Calculations on solid Nb(C8H5F3NO)(OiPr)4 (C8H5F3NO has SMILES [O-]C(=Cc1ccccn1)C(F)(F)F) (molecular crystal, space group P21/c, 4 formula units per primitive cell) with rev-vdW-DF2 yield a mean Nb-O bond length of 1.951 Å, a mean Nb-N bond length of 2.388 Å, a shortest intermolecular F-H contact of 2.41 Å, a shortest intermolecular C-H contact of 2.77 Å, a shortest intermolecular O-H contact of 2.53 Å and a shortest intermolecular Nb-C contact of 4.33 Å.